{"compound": "pristine (100) surface of TiN", "system": "reaction [C8H17S]* + Ru(EtCp)2 → EtCp* + [C8H17S]Ru(EtCp) (Ru(EtCp)2 = bis(ethylcyclopentadienyl)ruthenium) at a full inhibitor layer of 1-octanethiol (bound by OctSH → C8H17S* + ½ H2; 5.6 per nm²), A = 1.78 nm², P = 10 Pa", "method": "transition-state theory on optB88-vdW//r2SCAN+rVV10", "remark": "not checked against measurements; from a constrained structure, not a true saddle; its electronic state is in doubt; the final products' energy is unknown; with estimated vibrations", "common logarithm of the net per-site reaction rate in s⁻¹ at 150 °C, competition from other reactions ignored": -152.3, "common logarithm of the net per-site reaction rate in s⁻¹ at 250 °C, competition from other reactions ignored": -123.4, "common logarithm of the net per-site reaction rate in s⁻¹ at 350 °C, competition from other reactions ignored": -103.7}
{"compound": "bare Cu(111)", "system": "reaction Ru(chd)(CO)3 → Ru(chd)(CO)2* + CO* (Ru(chd)(CO)3 = tricarbonyl(1,3-cyclohexadiene)ruthenium) at a full inhibitor layer of aniline (bound by aniline → C6H6N* + ½ H2; 5.4 per nm²), less one molecule per cell,, 1.48 nm² cell, gas at 10 Pa", "method": "transition-state theory on rev-vdW-DF2//r2SCAN+rVV10", "remark": "not checked against measurements; from a constrained structure, not a true saddle; the final products' energy is unknown; with estimated vibrations", "common logarithm of the net per-site reaction rate in s⁻¹ at 150 °C, competition from other reactions ignored": -32.7, "common logarithm of the net per-site reaction rate in s⁻¹ at 250 °C, competition from other reactions ignored": -26.8, "common logarithm of the net per-site reaction rate in s⁻¹ at 350 °C, competition from other reactions ignored": -22.7}